When a free-standing (112)-oriented anatase TiO2 film (I41/amd, 6 cation layers thick) (NH3 coverage of 1 per 29 Å² on each side) is calculated with HSE06 on r2SCAN+rVV10 geometries (remark: not checked against measurements), the surface formation energy (mean of both faces, relative to the crystal and free NH3 at 0 K) is 0.25 J/m^2 and the ΔE per adsorbed NH3 with respect to the clean film (negative when adsorption is favored) is -1.133 eV. We ran one-shot HSE06 on r2SCAN+rVV10 orbitals and geometries on a freestanding (11-20)-oriented film of wurtzite ZnO (P63mc, 11 cation layers thick) (clean slab) (remark: not checked against measurements) and found that its surface formation energy (mean of both faces) is 1.04 J/m^2 and its excess energy over wurtzite bulk (P63mc) is 171.7 meV per cation. We ran LDA on r2SCAN+rVV10 geometries on a free-standing (001) film of 6 cation layers cut from tetragonal (P42/nmc) HfO2 (indexed on a 3.6 × 3.6 × 5.2 Å cell, with 2 HF taken up on each face per 25 Å² cell) (remark: not checked against measurements; it may have no barrier to the lower form; only metastable) and found that its surface formation energy (mean of both faces, relative to the crystal and free HF at 0 K) is -0.88 J/m^2, its E_rel w.r.t. monoclinic P21/c bulk and HF(g) at 0 K is -118.7 meV per cation and its ΔE per adsorbed HF with respect to the clean film (negative when adsorption is favored) is -2.087 eV. When a free-standing (100) film of 6 cation layers cut from antipolar orthorhombic (Pbca) Hf0.5Zr0.5O2 (indexed on a 10.0 × 5.2 × 5.1 Å cell, Hf and Zr in alternate planes, with 1 H2O taken up on each face per 27 Å² cell) is calculated with HSE06 on r2SCAN+rVV10 geometries (remark: the same calculation in r2SCAN+rVV10 missed its lab check), the surface formation energy (mean of both faces, relative to the crystal and free H2O at 0 K) is 0.80 J/m^2 and the ΔE per adsorbed H2O with respect to the clean film (negative when adsorption is favored) is -1.732 eV. When a freestanding (112)-oriented tetragonal ZrO2 (P42/nmc) thin film with a thickness of 8 cation layers (indexing cell: 3.6 × 3.6 × 5.2 Å, adsorbate: O (as peroxide), coverage per face: 1 O per 37 Å² cell) is calculated with LDA on r2SCAN+rVV10 geometries (remark: not checked against measurements), the surface formation energy (mean of both faces, relative to the crystal and free O2 at 0 K) is 1.47 J/m^2, the E_rel w.r.t. monoclinic P21/c bulk and O2(g) at 0 K is 477.9 meV per cation, the polymorph energy of the bulk from which the slab was cut, measured from the monoclinic (P21/c) bulk is 54.7 meV per cation, the energy to add oxygen from O2 to the adsorbate-free film as peroxide, per added atom (negative if downhill) is -0.764 eV and the absolute vacuum-level difference between the two surfaces is 0.00 eV. When the (10-10) surface of NbSi2 (space group P6422) (outer planes as cut: Si2/Si/Nb2/Si at depths of 0.0/0.7/1.4/2.2 Å) is calculated with r2SCAN+rVV10//rev-vdW-DF2 (remark: not checked against measurements), the surface formation energy (at mid-range chemical potentials) is 2.28 J/m^2. When the (10-10) surface of VSi2 (space group P6222) (outer planes as cut: Si/V2/Si/Si2 at depths of 0.0/0.7/1.4/2.0 Å) is calculated with RPBE//rev-vdW-DF2 (remark: not checked against measurements), the surface formation energy (at mid-range chemical potentials) is 2.39 J/m^2. We ran LDA on rescaled PBEsol geometries on a (100)-oriented surface of Al (space group Fm-3m, #225) (without surface reconstruction) (remark: not checked against measurements) and found that its surface formation energy is 1.10 J/m^2. Experiment gives Al (Fm-3m) a mean surface energy of 0.98 J/m² (solid-vapor surface).